DFT results

Formula	System	Theory	Remark	E$_{th}$ (thermochemical, 0 K) [eV]
the gas-phase ion-pair formation e⁻ + CoCp(C4H6) → Co(C4H6)⁺ + Cp⁻ + e⁻	ligand: butadiene	r²SCAN-D4//ωB97X-D3(BJ)	not checked against measurements	9.11
gas-phase DEA pathway of Fe(CO)$_3$(PF$_3$) with Fe(CO)$_3$⁻ as the ionic fragment and PF$_3$ as the neutral fragment	-	r²SCAN-D4//ωB97X-D3(BJ)	not checked against measurements; a ground state's spin is unsure	-0.38